Crystal & Space group & System & Method & Remark & Energy of the true interstitial relative to the lowest-energy configuration, in which it occupies a host site [eV] \\
\hline
TaN & P-6m2, #187 & diffusion of interstitial Sn & PBEsol on r2SCAN geometries & not checked against measurements & 1.83 \\
ZrB$_{2}$ & P6/mmm, #191 & diffusion of interstitial Pt & optB86b-vdW on r2SCAN geometries & not checked against measurements & 3.94 \\